Computed values

According to HSE03+SOC, the BaIrIn<sub>2</sub> (0 0 1) surface [Cmcm] (12.1 Å film) has an electron work function of 3.47 eV. At the SCAN+rVV10 level, MgCd5Zn6S9Se3 [Cm] (close pair) (remark: doubtful: it includes the strain energy of another functional's geometry) shows a pair binding energy (negative = bound) of 0.028 eV.